Simulation summary

K2CaC2O6 in R-3m | HSE06@PBE | calculated E$_{g}$ (direct) 6.540 eV
MoS2, sheet, +2.4% biaxial strain in its plane | HSE06@PBE | calculated E$_{g}$ (direct) 2.006 eV